According to r²SCAN+rVV10, Fm-3m PbS(100) on F-43m ScPdSb(100) has an interfacial work of separation of 1.00 J m⁻², a closest atomic contact across the interface of 2.51 Å and a dipole potential step across the interface of -0.695 eV.